DFT results

## Au1 Fr1 Se2 in P4/mbm
r²SCAN+SOC results
spin splitting ΔE_VB: 0.00 meV
valence-band linear Rashba/Dresselhaus spin-splitting coefficient: 0.00 eV Å
spin-orbit-induced spin splitting in the conduction band: 0.00 meV
conduction-band spin-splitting coefficient α: 0.00 eV Å

## In1 N1 O1 Zn1 in Pmc21
DFT-r2SCAN results
occupation n_3d per Zn atom: 9.9
Zn 3d-band center vs. VBM (occupied states): -5.16 eV
occupation n_5s per In atom: 0.7
In 5s-band center vs. VBM (occupied states): -5.56 eV
occupation n_5p per In atom: 0.9
In 5p-band center vs. VBM (occupied states): -3.52 eV